[rVV10] diamond cubic Sn, substitutional Ir, 1 in 32: density of states within about 0.4 eV of the Fermi level = 0.236 states/eV per atom
[PET-OMat-S (machine-learned potential)] ordered MgGeP0.5Sb0.5As (No. 5): formation energy = -0.2 eV/atom
[MS-B86bl] (11-20) Ti3VC3N surface (No. 160), 4.5 Å film: work function = 3.7 eV
[BEEF-vdW] intermetallic SrPd3Ag2 (No. 191): density of states within about 0.4 eV of the Fermi level = 0.394 states/eV per atom
[SG4] intermetallic SrPtGa3 (No. 107), Pt-site Au, 1 in 5 (remark: doubtful: it includes the strain energy of another functional's geometry): substitution energy = 0.6 eV
[PET-OMat-S (machine-learned potential)] calcium tin phosphide (Ca4SnP) (No. 123), (101) slab, 12.3 Å film: surface energy = 0.4 J/m2
[r2SCAN] ordered Cs0.25Rb0.75PbBr3 (No. 229): formation energy = -1.5 eV/atom
[N12-SX] TlScGeCl6, slab model of the (11-20) surface, about 10 Å thick (on the ordered crystal's own axes), with I for the outermost Cl: electron affinity = 3.0 eV
[r2SCAN] barium molybdenum oxide (Ba3MoO6) (No. 148): formation energy = -2.8 eV/atom
[r2SCAN] intermetallic Cu3In (No. 12), In-site Ga, 1 in 8: substitution energy = -0.4 eV
[PBEsol] Tl5Br4I (C2/m): volume = 36 Å³/atom
[r2SCAN] zinc telluride (ZnTe) (No. 181), Zn-site C, 1 in 12: calculated widest gap near the Fermi level = 0.887 eV, calculated gap between filled and empty levels = 0.887 eV; vs measured: undoped ZnTe (F-43m): band gap = 2.26 eV (bulk)